DFT results

C15 Fe2Y [#227] by revPBE+D3 => Y spin moment 0.31 μ_B, Fe spin moment 1.84 μ_B [expt.: ordered moment 1.77 μB (cubic, for Fe, from net magnetization and neutron Y moment)]